DFT results

optB88-vdW//rev-vdW-DF2 run on SiBr4* on TiSi2(131) (C54 phase, Si/Ti termination, cell with a < b < c) (remark: the same calculation in rev-vdW-DF2 missed its lab check on binding energies; a pose with a barely broken bond is lower; some starts fell apart, so it may be short-lived) finished: G_ads (harmonic), 10 Pa, 200 °C = 0.13 eV, G_ads (harmonic), 10 Pa, 300 °C = 0.36 eV, G_ads (harmonic), 10 Pa, 400 °C = 0.59 eV
RPBE//rev-vdW-DF2 run on AlCl3 adsorbed on Rh(211) (remark: the same calculation in rev-vdW-DF2 missed its lab check on binding energies; some starts fell apart, so it may be short-lived) finished: G_ads (harmonic), 10 Pa, 200 °C = -0.38 eV, G_ads (harmonic), 10 Pa, 300 °C = -0.13 eV, G_ads (harmonic), 10 Pa, 400 °C = 0.12 eV
r²SCAN+rVV10//rev-vdW-DF2 run on CH3NCH2/NbSi2(10-12) (Si-terminated) (remark: the same calculation in rev-vdW-DF2 missed its lab check on binding energies) finished: G_ads (harmonic), 10 Pa, 200 °C = -0.56 eV, G_ads (harmonic), 10 Pa, 300 °C = -0.28 eV, G_ads (harmonic), 10 Pa, 400 °C = 0.00 eV
RPBE//rev-vdW-DF2 run on Ru(CO)4 adsorbed on the Ru(0001) surface (remark: the same calculation in rev-vdW-DF2 missed its lab check on binding energies; some starts fell apart, so it may be short-lived) finished: G_ads (harmonic), 10 Pa, 200 °C = -0.63 eV, G_ads (harmonic), 10 Pa, 300 °C = -0.31 eV, G_ads (harmonic), 10 Pa, 400 °C = 0.00 eV
rev-vdW-DF2 run on Mo(CH2CHCHCH2)3 adsorbed on the Mo(110) surface (remark: this method missed its lab check on binding energies; some starts fell apart, so it may be short-lived) finished: G_ads (harmonic), 10 Pa, 200 °C = -5.16 eV, G_ads (harmonic), 10 Pa, 300 °C = -4.85 eV, G_ads (harmonic), 10 Pa, 400 °C = -4.55 eV
optB88-vdW//rev-vdW-DF2 run on AlH3 adsorbed on the Cu(111) surface (remark: the same calculation in rev-vdW-DF2 missed its lab check on binding energies; some starts fell apart, so it may be short-lived) finished: G_ads (harmonic), 10 Pa, 200 °C = -0.49 eV, G_ads (harmonic), 10 Pa, 300 °C = -0.25 eV, G_ads (harmonic), 10 Pa, 400 °C = -0.02 eV
r²SCAN+rVV10//rev-vdW-DF2 run on SiI3CH2CHCH2 adsorbed on Si-terminated CoSi2(111) (remark: the same calculation in rev-vdW-DF2 missed its lab check on binding energies) finished: G_ads (harmonic), 10 Pa, 200 °C = 0.34 eV, G_ads (harmonic), 10 Pa, 300 °C = 0.66 eV, G_ads (harmonic), 10 Pa, 400 °C = 0.99 eV
optB88-vdW//rev-vdW-DF2 run on PH3 adsorbed on the Ir(111) surface (remark: the same calculation in rev-vdW-DF2 missed its lab check on binding energies; some starts fell apart, so it may be short-lived) finished: G_ads (harmonic), 10 Pa, 200 °C = -0.70 eV, G_ads (harmonic), 10 Pa, 300 °C = -0.47 eV, G_ads (harmonic), 10 Pa, 400 °C = -0.25 eV
RPBE//rev-vdW-DF2 run on MoCl5/Mo3Si(110) (Si-terminated) (remark: the same calculation in rev-vdW-DF2 missed its lab check on binding energies) finished: G_ads (harmonic), 10 Pa, 200 °C = -0.54 eV, G_ads (harmonic), 10 Pa, 300 °C = -0.25 eV, G_ads (harmonic), 10 Pa, 400 °C = 0.04 eV
optB88-vdW//rev-vdW-DF2 run on Al(CH3CH(CH2)CH3)2(EtCp) adsorbed on Al/Ir-terminated IrAl(110) (remark: the same calculation in rev-vdW-DF2 missed its lab check on binding energies) finished: G_ads (harmonic), 10 Pa, 200 °C = -1.43 eV, G_ads (harmonic), 10 Pa, 300 °C = -1.07 eV, G_ads (harmonic), 10 Pa, 400 °C = -0.71 eV
r²SCAN+rVV10//rev-vdW-DF2 run on I_ad on W(110) (remark: the same calculation in rev-vdW-DF2 missed its lab check on binding energies) finished: G_ads (harmonic), 10 Pa, 200 °C = -2.84 eV, G_ads (harmonic), 10 Pa, 300 °C = -2.63 eV, G_ads (harmonic), 10 Pa, 400 °C = -2.43 eV
optB88-vdW//rev-vdW-DF2 run on MoCl3/Mo5Si3(110) (Si-terminated) (remark: the same calculation in rev-vdW-DF2 missed its lab check on binding energies) finished: G_ads (harmonic), 10 Pa, 200 °C = -3.30 eV, G_ads (harmonic), 10 Pa, 300 °C = -3.01 eV, G_ads (harmonic), 10 Pa, 400 °C = -2.72 eV
optB88-vdW//rev-vdW-DF2 run on CH3Br adsorbed on the N/Ti-terminated TiN(100) surface (remark: the same calculation in rev-vdW-DF2 missed its lab check on binding energies) finished: G_ads (harmonic), 10 Pa, 200 °C = 0.53 eV, G_ads (harmonic), 10 Pa, 300 °C = 0.75 eV, G_ads (harmonic), 10 Pa, 400 °C = 0.96 eV
optB88-vdW//rev-vdW-DF2 run on adsorbed SiCl3N(C(CH3)(NCH(CH3)2))(CH(CH3)2) on CoSi(100) (Co/Si termination) (remark: the same calculation in rev-vdW-DF2 missed its lab check on binding energies; a lower, chelated state may have been missed) finished: G_ads (harmonic), 10 Pa, 200 °C = 0.36 eV, G_ads (harmonic), 10 Pa, 300 °C = 0.66 eV, G_ads (harmonic), 10 Pa, 400 °C = 0.95 eV
RPBE//rev-vdW-DF2 run on Al(CH3)Cl2 adsorbed on the Al/Sc-terminated Al3Sc(111) surface (remark: the same calculation in rev-vdW-DF2 missed its lab check on binding energies) finished: G_ads (harmonic), 10 Pa, 200 °C = 0.49 eV, G_ads (harmonic), 10 Pa, 300 °C = 0.74 eV, G_ads (harmonic), 10 Pa, 400 °C = 0.99 eV
rev-vdW-DF2 run on AlClF2/Al3Ti(110) (Al-terminated) (remark: this method missed its lab check on binding energies) finished: G_ads (harmonic), 10 Pa, 200 °C = -0.88 eV, G_ads (harmonic), 10 Pa, 300 °C = -0.62 eV, G_ads (harmonic), 10 Pa, 400 °C = -0.36 eV
r²SCAN+rVV10//rev-vdW-DF2 run on C2H6 adsorbed on the Pt(111) surface (remark: the same calculation in rev-vdW-DF2 missed its lab check on binding energies) finished: G_ads (harmonic), 10 Pa, 200 °C = 0.57 eV, G_ads (harmonic), 10 Pa, 300 °C = 0.76 eV, G_ads (harmonic), 10 Pa, 400 °C = 0.95 eV
optB88-vdW//rev-vdW-DF2 run on Al(CH3)2Cl adsorbed on the Al/Rh-terminated RhAl(110) surface (remark: the same calculation in rev-vdW-DF2 missed its lab check on binding energies) finished: G_ads (harmonic), 10 Pa, 200 °C = -0.16 eV, G_ads (harmonic), 10 Pa, 300 °C = 0.12 eV, G_ads (harmonic), 10 Pa, 400 °C = 0.40 eV
optB88-vdW//rev-vdW-DF2 run on adsorbed SiI3N(CH3)2 on the silicon-terminated (210) surface of TiSi (indexed with b < c < a) (remark: the same calculation in rev-vdW-DF2 missed its lab check on binding energies) finished: G_ads (harmonic), 10 Pa, 200 °C = -0.03 eV, G_ads (harmonic), 10 Pa, 300 °C = 0.26 eV, G_ads (harmonic), 10 Pa, 400 °C = 0.55 eV
rev-vdW-DF2 run on Al(CH3)2Cl adsorbed on the Al/Ni-terminated NiAl(110) surface (remark: this method missed its lab check on binding energies) finished: G_ads (harmonic), 10 Pa, 200 °C = 0.16 eV, G_ads (harmonic), 10 Pa, 300 °C = 0.43 eV, G_ads (harmonic), 10 Pa, 400 °C = 0.69 eV
r²SCAN+rVV10//rev-vdW-DF2 run on N(CH3)3 adsorption on Ni-terminated δ-Ni2Si(100), axes ordered b < a < c (remark: the same calculation in rev-vdW-DF2 missed its lab check on binding energies) finished: G_ads (harmonic), 10 Pa, 200 °C = -0.41 eV, G_ads (harmonic), 10 Pa, 300 °C = -0.16 eV, G_ads (harmonic), 10 Pa, 400 °C = 0.09 eV
optB88-vdW//rev-vdW-DF2 run on SiCl3I on Si-terminated tetragonal WSi2(112) (remark: the same calculation in rev-vdW-DF2 missed its lab check on binding energies) finished: G_ads (harmonic), 10 Pa, 200 °C = 0.65 eV, G_ads (harmonic), 10 Pa, 300 °C = 0.90 eV, G_ads (harmonic), 10 Pa, 400 °C = 1.15 eV
r²SCAN+rVV10//rev-vdW-DF2 run on SiF2I2 adsorbed on the Ni/Si-terminated NiSi(111) surface (remark: the same calculation in rev-vdW-DF2 missed its lab check on binding energies) finished: G_ads (harmonic), 10 Pa, 200 °C = 0.69 eV, G_ads (harmonic), 10 Pa, 300 °C = 0.95 eV, G_ads (harmonic), 10 Pa, 400 °C = 1.21 eV
r²SCAN+rVV10//rev-vdW-DF2 run on Si(CH3)3(N(C(CH3)(NCH(CH3)2))(CH(CH3)2)) adsorbed on Co(0001) (remark: the same calculation in rev-vdW-DF2 missed its lab check on binding energies) finished: G_ads (harmonic), 10 Pa, 200 °C = 0.22 eV, G_ads (harmonic), 10 Pa, 300 °C = 0.51 eV, G_ads (harmonic), 10 Pa, 400 °C = 0.80 eV
optB88-vdW//rev-vdW-DF2 run on C2H4 adsorbed on Si-terminated hexagonal MoSi2(10-11) (remark: the same calculation in rev-vdW-DF2 missed its lab check on binding energies) finished: G_ads (harmonic), 10 Pa, 200 °C = -0.12 eV, G_ads (harmonic), 10 Pa, 300 °C = 0.14 eV, G_ads (harmonic), 10 Pa, 400 °C = 0.39 eV
rev-vdW-DF2 run on AlCl3 adsorbed on Al-terminated θ-CuAl2(001) (remark: this method missed its lab check on binding energies) finished: G_ads (harmonic), 10 Pa, 200 °C = -0.59 eV, G_ads (harmonic), 10 Pa, 300 °C = -0.35 eV, G_ads (harmonic), 10 Pa, 400 °C = -0.10 eV
optB88-vdW//rev-vdW-DF2 run on SiI2 adsorbed at the (011) face of PtSi with Si termination (axis convention b < a < c) (remark: the same calculation in rev-vdW-DF2 missed its lab check on binding energies) finished: G_ads (harmonic), 10 Pa, 200 °C = -0.95 eV, G_ads (harmonic), 10 Pa, 300 °C = -0.68 eV, G_ads (harmonic), 10 Pa, 400 °C = -0.41 eV
RPBE//rev-vdW-DF2 run on SiI2 adsorbed on RhSi(011) (MnP type, b < a < c setting) with Si termination (remark: the same calculation in rev-vdW-DF2 missed its lab check on binding energies; some starts fell apart, so it may be short-lived) finished: G_ads (harmonic), 10 Pa, 200 °C = -0.58 eV, G_ads (harmonic), 10 Pa, 300 °C = -0.31 eV, G_ads (harmonic), 10 Pa, 400 °C = -0.04 eV
r²SCAN+rVV10//rev-vdW-DF2 run on Al(CH3CH(CH2)CH3)2(N(CH3)2) adsorbed on Al-terminated γ-TiAl(110) (remark: the same calculation in rev-vdW-DF2 missed its lab check on binding energies; the slab's lower magnetic state isn't used) finished: G_ads (harmonic), 10 Pa, 200 °C = -0.41 eV, G_ads (harmonic), 10 Pa, 300 °C = -0.09 eV, G_ads (harmonic), 10 Pa, 400 °C = 0.22 eV
optB88-vdW//rev-vdW-DF2 run on H2/NiSi2(111) (Si-terminated) (remark: the same calculation in rev-vdW-DF2 missed its lab check on binding energies) finished: G_ads (harmonic), 10 Pa, 200 °C = 0.60 eV, G_ads (harmonic), 10 Pa, 300 °C = 0.72 eV, G_ads (harmonic), 10 Pa, 400 °C = 0.85 eV
rev-vdW-DF2 run on CH2NH/Al3Ta(110) (Al-terminated) (remark: this method missed its lab check on binding energies) finished: G_ads (harmonic), 10 Pa, 200 °C = -0.22 eV, G_ads (harmonic), 10 Pa, 300 °C = 0.05 eV, G_ads (harmonic), 10 Pa, 400 °C = 0.32 eV
rev-vdW-DF2 run on H2O adsorbate on an ε-TaN(10-11) slab with N termination (remark: this method missed its lab check on binding energies) finished: G_ads (harmonic), 10 Pa, 200 °C = -0.14 eV, G_ads (harmonic), 10 Pa, 300 °C = 0.09 eV, G_ads (harmonic), 10 Pa, 400 °C = 0.31 eV